{"formula": "Li₄O₆Os(010)", "sg": "C2/m", "xc": "HSE06, with the vacuum from r2SCAN+rVV10", "ionisation energy by HSE06 [eV]": 7.16, "electron affinity by HSE06 at the most stable face [eV]": 5.00}